crystal  space group  case  theory  remark  result
SiH3(NMe2) adsorbed on bare Ni(100)  -  coverage 1.04 per nm², reacted: split into SiC2H6N (on Ni) and 3 × H (on Ni), 3 Si-H bonds opened  r2SCAN+rVV10  -  net Bader charge of the original adsorbate species -0.17 e; work function shift upon adsorption -0.83 eV; absolute Hirshfeld spin moment of the adsorbate 0.13 μ_B
orthorhombic disilicon dinitride oxide (Si2N2O)  Cmc21, #36  B-Al pair (B_Si–Al_Si), charge +1, spin 3/2, about C1 symmetry, nucleus: B with 1 O at 1.43 Å and 3 N at 1.54 to 1.66 Å, part of the defect, 1.59 Å from the atom with the most spin  r2SCAN on HSE06 geometries  the sign means little, as η is near 1  ¹¹B nuclear quadrupole coupling eQV_zz/h -0.84 MHz
ZrCp(NMe2)3 adsorbed on Si(100)-(2×1), with one F on each dimer atom  -  coverage 0.85 per nm², reacted: split into ZrC9H17N2F (with F from the surface, on F) and C2H6N (on Si), 1 Zr-N bond opened  RPBE-D3//r2SCAN+rVV10  not checked against measurements; other products may be lower  reactive adsorption energy from the gas (negative if exothermic) -1.43 eV
regular Ge-Ge bond with added NH near the interface of nitrided GeO2 on Ge(001)  -  1.1 Å into the Ge from interface 2  r2SCAN  one site in one model; its rebonding leaves an atom further out short of a bond; a lower structure may be missing; a nearby site is lower; a lower state of another sort isn't counted; not checked against measurements  binding energy (positive if bound) relative to a free NH radical, charge +1 before and after 3.87 eV
galena (lead sulphide)  -  Ru interstitial defect  r2SCAN+rVV10 with HSE06 band edges  a lower state may be missing; a further charge may be stable; this method missed its lab check  lowest stable charge state 0.00 e
ligand substitution in aqueous medium ([Hf(OH)4(H2O)2] + C3H7NO3 ⇄ [Hf(C3H6NO3)(OH)3(H2O)] + 2 H2O)  -  ligand, in any protonation state: L-serinate  PBE0-D3(BJ)/SMD//B3LYP-D4 with 12 explicit outer waters  not checked against measurements, and ωB97M-V/SMD's mean absolute error on binding constants is 2.5 log units  log10(Keq) at T = 25 °C 5.7
cubic molybdenum (Mo)  Im-3m, #229  Al_Mo + B_i defect complex, 108-site supercell, 3.51 Å apart, sharing 2 host neighbours, B beside 6 Mo  RPBE on rescaled r2SCAN geometries  not checked against measurements; too high if a lone guest has a lower form; the interaction reaches far, so further shells and periodic images may matter  Eb (positive if bound) 0.112 eV
HfZrO4  Pc  S on O's site, polar orthorhombic phase, Hf and Zr in alternate (001) planes, charge -1, spin 1/2, on the O site with 1 Hf and 2 Zr at a mean 2.11 Å, about C1 symmetry, nucleus: Zr with 7 O at 2.09 to 2.22 Å, 3.19 Å from the atom with the most spin  DD-PBE0 on HSE06 geometries  hardly checked against measurements for such a metal; much of the isotropic part may be the PAW potential's error; the isotropic part is numerically unsure by about 3 MHz; the orbital term is left out, and may be large; the isotropic part lacks core polarization  ⁹¹Zr Fermi contact term A_iso 37.1 MHz
the gas-phase dissociation SeMePh → SePh + CH3  -  -  r2SCAN-D4//ωB97X-D3(BJ)  not checked against measurements  D_0 2.31 eV
amorphous indium-gallium oxide (1:1 In:Ga)  -  O atom (bonded to 2 In and 1 Ga; 3.10 Å from the defect) at an O vacancy (charge +2; the missing O was bonded to 3 Ga; nearest metals Ga at 2.0 Å, Ga at 2.2 Å, Ga at 2.3 Å, Ga at 3.2 Å and In at 3.5 Å)  r2SCAN  such values missed their lab check; a learned potential made the glass  ¹⁷O NMR quadrupolar coupling parameter C_Q 6.45 MHz; ηQ 0.31
bare Pt(111)  -  I atom (bonded to 3 Pt of the surface; one of 2 alike) of reacted SiH2I2 (split into SiH (on Pt), H (on Pt) and 2 × I (on Pt)), coverage 0.94 per nm²  RPBE ΔSCF on r2SCAN+rVV10 geometries  not checked against measurements; other products may be lower  ΔBE(I 3d5/2) vs. I bonded to Si in SiH2I2(g) (adsorbate-free surface work function Φ added) -1.43 eV
bare Cu(100)  -  surface Cu atom (bonded to H and 8 Cu; level with the adsorbate-free surface's top heavy atom) beside reacted SiH3(NiPr2) (split into C6H16NSi (on Cu) and H (on Cu)), coverage 0.99 per nm²  r2SCAN+rVV10  other products may be lower  d(Cu–H) 1.64 Å; min. Cu-Cu bond distance 2.50 Å; Cu-Cu bond length (max) 2.55 Å
pristine Al(111)  -  ordered monolayer of the alcohol C12H26O (R-OH → RO* + ½ H2, R = dodecyl), 4.84 molecules per nm², 1 per cell  BEEF-vdW on rev-vdW-DF2 geometries  this kind of calculation missed its lab check; such changes were mostly too negative; a thicker slab binds a little more weakly  work function shift ΔΦ on coating -2.22 eV
amorphous InGaZnO_x (In/Ga/Zn molar ratio 10/1/1)  -  In atom (bonded to 6 O; 3.91 Å from the defect) at interstitial H (charge +1; as a hydroxyl; nearest metals Zn at 2.5 Å, In at 2.7 Å, In at 2.8 Å, In at 2.8 Å and In at 3.4 Å)  r2SCAN  not checked against measurements; a learned potential made the glass; without the cell's charged background, about 0.2 eV higher per unit of positive charge; with the core hole its sign may differ  In 1s binding energy shift in the initial-state approximation, relative to the In mean in the pristine film 0.01 eV; In 1s binding energy shift without final-state effects, relative to the same atom in the absence of the defect 0.08 eV
hydroxylated hexagonal La2O3(0001), with 10.0 OH per nm²  -  C atom (bonded to 3 H and C; one of 2 alike) of intact adsorbed acetylacetone (enol), coverage 0.83 per nm²  r2SCAN on r2SCAN+rVV10 geometries  one of several forms of this termination; the surface is metastable, as it has a lower form; at best metastable, as a reacted form is lower; a bond of the surface opens; a little less sure, as it converged slowly  atoms-in-molecules (AIM) charge on C with the core vacancy present and its charge counted -1.08 e; adsorbate's uptake of Bader electrons in response to core ionisation (overstates the charge transfer) 0.18
aqueous MoO2(OH)-OMoO2OH + F⁻ reaction (Mo–O cleavage, MoO3 cluster model)  -  1 further explicit water, etchant at 1 mol/L, a path on which the metal first binds the new group  ωB97M-V/C-PCM//B3LYP-D4  this method missed its lab check; includes the metal's uptake of water; the metal may hold too few waters; with so few waters the separated reactants lie too high, so the etchant seems too reactive; forms with a further bridge, which can be much lower, were left out  free energy of the pre-reaction complex with respect to the isolated reactants at 25 °C -76.3 kJ/mol; G(TS1) − G(separated reactants) for Mo–F bond formation with H transfer at 25 °C -70.8 kJ/mol; Gibbs energy with respect to the infinitely separated reactants of the intermediate with the bond intact and a new group other than water coordinated to the metal at 25 °C -109.6 kJ/mol; Gibbs free energy of TS2 (Mo–O bond cleavage with 2 H transfers) relative to the separated reactants at 25 °C -67.2 kJ/mol; Gibbs free energy of the product complex relative to the separated reactants at 25 °C -79.7 kJ/mol
cubic carborundum (SiC)  F-43m, #216  Si vacancy at the C core of the Lomer dislocation, Burgers vector 1/2⟨110⟩, line along ⟨110⟩, glide plane (001), core structure: 5/7 ring, one defect per 12.3 Å of line  HSE06 on r2SCAN geometries  not checked against measurements; the crystal between the cell's cores is strongly sheared; a neighbour fills the vacancy at the core or in the bulk  ground-state charge of the core-segregated defect with EF at the middle of the band gap 1 e; thermodynamically stable defect charge state in bulk, midgap Fermi level 2 e; (+1/0) transition level above the bulk valence band maximum for the defect at the dislocation core 1.37 eV; charge transition level ε(+2/+1) in the bulk, relative to the VBM 1.43 eV; charge transition level ε(+1/-1) in the bulk, relative to the VBM 2.13 eV
an extra Ir atom in amorphous SiOₓ with x = 1.5  -  charge +2, Fermi level at mid-gap, mean over cells' lowest sites  DD-PBE0 on r2SCAN geometries  not checked against measurements; the glass is a bond-switching model; the glass settled further in some cells  solution energy (atomic Ir reference) -2.11 eV
θ-aluminium oxide  -  F-F pair (F_O–F_O), in its lowest form at each charge  DD-r2SCAN  the pair may not be bound; not checked against measurements  lowest principal value of the force dipole tensor at defect charge q = +2, Fermi level at the top of the valence band (positive when it dilates the crystal) 1.0 eV; second-largest principal value of the elastic dipole tensor Pij at q = +2 with the Fermi level at the valence band edge (positive sign for expansion) 5.8 eV; highest principal component of the elastic dipole tensor, P_max (charge state +2, Fermi level at the valence band maximum, positive for expansion of the host) 8.0 eV
amorphous InGaZnO_x (In/Ga/Zn molar ratio 1/4/1)  -  O atom (bonded to 1 In and 2 Ga at 1.85 to 2.13 Å), defect-free, quenched sample 3  LAK on r2SCAN geometries  such values missed their lab check; a learned potential made the glass  ¹⁷O NMR quadrupolar coupling parameter C_Q 4.68 MHz
monoclinic zirconium oxide  P21/c, #14  V_O, fourfold O site, charge +2, no free-carrier scattering, averaged over directions  HSE06 (partly with r2SCAN force constants) + T-matrix and Boltzmann transport  the same calculation in r2SCAN missed its lab check on dopants that give free carriers; the defect's scattering is probably a little low; the host's anharmonic force constants fit less well than usual; a lower structure may have been missed; this charge state may not be the stable one  defect density required to reduce the lattice thermal conductivity by 10% at room temperature 4.8e+19 per cm³; defect density required to reduce the lattice thermal conductivity by 50% at room temperature 8.4e+20 per cm³
anatase titania  I41/amd, #141  N-F pair (N_O–F_O), charge +1, spin 1/2, about Cs symmetry, nucleus: O with 3 Ti at 1.91 to 2.00 Å, 2.79 Å from the atom with the most spin, mean of 2 alike  r2SCAN on HSE06 geometries  this charge is never the stable one; in a test radical the isotropic part was over 25% off the all-electron value  a_iso(¹⁷O) -11.3 MHz; axial component of the ¹⁷O hyperfine tensor, (A∥ − A_iso)/2 -5.79 MHz
elementary step Al(CH3CH(CH2)CH3)I* → AlI* + CH3CH(CH2)CH3* on Al-terminated D0_23 ZrAl3(110)  -  -  harmonic transition-state theory on rev-vdW-DF2  this method missed its lab check on barriers  log10(kf/s⁻¹) at 200 °C 7.1; log10(kf/s⁻¹) at 300 °C 8.0; log10(kf/s⁻¹) at 400 °C 8.6; log10 of the site-normalized backward rate constant in s⁻¹ at unit coverages, 300 °C 11.8
germanium (100) (clean p(2×2) asymmetric-dimer starting surface, HCl uptake 0.8 nm⁻²)  -  recoil ejection of GeCl from the surface, kick along the outward normal to the group GeCl as a whole, which has 3 Ge-Ge bonds to the surface and whose Ge lies 2.04 Å below the highest atom, 1.28 nm² cell at 0 K  r2SCAN molecular dynamics  not checked against measurements  estimated outward kinetic energy of the ejected GeCl after a recoil of 6.716 eV 0.37 eV; estimated outward kinetic energy of the ejected GeCl after a recoil of 7.103 eV 0.76 eV
an O vacancy with added H near the interface of amorphous La2O3 on amorphous HfO2  -  0.5 Å into the amorphous HfO2 from interface 1  TASK  one site in one model; the same calculation in HSE06 missed its lab check  thermodynamic transition level ε(+1/-1) relative to the valence band maximum of amorphous La2O3 3.69 eV
tetragonal iron platinum (FePt)  P4/mmm, #123  decohesion between adjacent (001) planes, L10 structure, cut between atomic planes 1.86 Å apart, with Fe outermost on one side and Pt on the other  r2SCAN+rVV10 on rescaled PBEsol geometries  not checked against measurements  relaxed work of separation W_sep in the 1×1 surface cell (both surfaces combined) 5.41 J m⁻²; sum of the unrelaxed surface energies of the two cleavage faces (γ1 + γ2) 5.52 J m⁻²; maximum traction under rigid separation (estimated at the PBEsol peak-traction opening) 34.6 GPa
tetragonal moly disilicide (MoSi2)  I4/mmm, #139  vacancy-assisted La migration, on Si's site, paired with a vacancy of Si  PBEsol on r2SCAN geometries  the same calculation in r2SCAN missed its lab check; may not be converged with the cell's size  activation energy for diffusion with a frozen-in vacancy concentration -0.43 eV
hexagonal gallium(III) nitride  -  Mn-Al pair (Mn_Ga–Al_Ga), charge +1, spin 3/2, about C1 symmetry, nucleus: Al with 4 N at 1.88 to 1.90 Å, part of the defect, 3.21 Å from the atom with the most spin  DD-PBE0 on HSE06 geometries  -  local spin population from Voronoi analysis 0.013 electrons
AlN(10-10), with one NH2 on each top Al and one H on each top N  -  reaction N-AlCl2* + NH3 + NH3 → N-AlCl(NH2)* + NH3·HCl (co-reactant's ligand exchange; following N-H* + AlCl3 → N-AlCl2* + HCl; the grafted Al is bonded to one N and two NH2 of the surface), 0.93 nm² cell  transition-state theory on HSE06-D3(BJ)//r2SCAN+rVV10  r2SCAN+rVV10 missed its lab check on barriers; the products lie above the transition state  log10 k for the surface reaction of the adsorbed reactant (k in s⁻¹, 100 °C) 0.6; log10 k for the surface reaction of the adsorbed reactant (k in s⁻¹, 200 °C) 3.3; log10 k for the surface reaction of the adsorbed reactant (k in s⁻¹, 300 °C) 5.0; log10 k for the surface reaction of the adsorbed reactant (k in s⁻¹, 400 °C) 6.3
H interstitial in amorphous Sn-Zn-O (Sn:Zn = 1:2)  -  154-atom sample no. 5, Fermi level at the conduction band minimum, against ½H2  DD-PBE0  a learned potential made the glass; not checked against measurements  formation energy of the energetically most favourable site, charge +1 -0.67 eV; lowest formation energy over sites at charge -1, considering only hydride configurations at -1 0.09 eV
decomposition of adsorbed SiHN(CH3)2 to adsorbed N(CH3)2 and adsorbed SiH on Co/Si-terminated CoSi2(110)  -  -  optB88-vdW//rev-vdW-DF2  the same calculation in rev-vdW-DF2 missed its lab check  forward activation barrier from the adsorbed reactant 0.58 eV
interstitial In near the interface of amorphous Al2O3 on amorphous InGa3Zn2O8  -  4.9 Å into the amorphous Al2O3 from interface 2, bonded to 5 O at charge +3, bonded to 2 O at charge +1  HSE06  one site in one model; one charge is only metastable; includes a wider rearrangement of the stack; the defect moves or rebonds away from this site; this method missed its lab check; includes rebonding  optical (vertical) transition level ε_opt(+2→+3) with respect to the valence band maximum of amorphous InGa3Zn2O8 1.10 eV; reorganization energy in the final charge state, q = +2 → +3 2.08 eV; 1D configuration coordinate offset ΔQ, charge states +3/+2 11.6 amu^½ Å